Calculated properties

formula	method	result
reaction ZrCpCl3* → ZrCpCl2* + Cl* on Al-terminated D023-ZrAl3(110)	rev-vdW-DF2	d_TS(Zr-Cl), breaking bond 3.22 Å; ν_imag of the transition state (magnitude, slab frozen) 86 1/cm; transition-state net Bader charge of the adsorbate -1.18 e; zero-point vibrational energy correction to the forward reaction barrier -0.01 eV
reaction ZrCpCl3* + Si* → ZrCpCl2* + SiCl* on Si-terminated ZrSi2(021) (axes c < a < b)	rev-vdW-DF2	d_TS(Zr-Cl), breaking bond 2.64 Å; d(Cl–Si) at the transition state for the incipient bond 2.46 Å; ν_imag of the transition state (magnitude, slab frozen) 28 1/cm; transition-state net Bader charge of the adsorbate -0.32 e; zero-point vibrational energy correction to the forward reaction barrier -0.01 eV